{"formula": "monoclinic NbRuWTe6", "sg": "P21", "xc": "r²SCAN+rVV10", "heat of formation [eV per atom]": -0.33}
{"formula": "triclinic ZnCO3·5H2O", "sg": "P-1", "xc": "r²SCAN+rVV10", "heat of formation [eV per atom]": -1.18}
{"formula": "trigonal LiFeRh4Al6", "sg": "P-3m1", "xc": "r2SCAN", "heat of formation [eV per atom]": -0.86}
{"formula": "MgBe8C3N2", "sg": "P-3m1", "xc": "r²SCAN+rVV10", "heat of formation [eV per atom]": -0.63}
{"formula": "La4Ni5Ru", "sg": "C2/m", "xc": "r2SCAN", "heat of formation [eV per atom]": -0.28}
{"formula": "HfVZn2", "sg": "Imm2", "xc": "r2SCAN", "heat of formation [eV per atom]": -0.20}
{"formula": "MoMnSb2", "sg": "Cm", "xc": "r²SCAN+rVV10", "heat of formation [eV per atom]": -0.06}
{"formula": "hexagonal TiNb4Te2Se6", "sg": "P63/mmc", "xc": "r2SCAN", "heat of formation [eV per atom]": -1.00}
{"formula": "cubic MgCo4Ni8Zn3", "sg": "Pm-3m", "xc": "r2SCAN", "heat of formation [eV per atom]": -0.02}
{"formula": "orthorhombic HfTa2Sn3", "sg": "Amm2", "xc": "r2SCAN", "heat of formation [eV per atom]": -0.08}
{"formula": "triclinic LaNbF7", "sg": "P-1", "xc": "r²SCAN+rVV10", "heat of formation [eV per atom]": -3.81}
{"formula": "triclinic BiSnCl5", "sg": "P-1", "xc": "r2SCAN", "heat of formation [eV per atom]": -1.15}
{"formula": "tetragonal Ba2AgTaO5", "sg": "I4/mmm", "xc": "r2SCAN", "heat of formation [eV per atom]": -2.71}
{"formula": "triclinic In2SiO3", "sg": "P1", "xc": "r2SCAN", "heat of formation [eV per atom]": -1.99}
{"formula": "PtIn2Te5", "sg": "P-3m1", "xc": "r²SCAN+rVV10", "heat of formation [eV per atom]": -0.38}
{"formula": "cubic Ti3WN4", "sg": "Pm-3m", "xc": "r2SCAN", "heat of formation [eV per atom]": -1.44}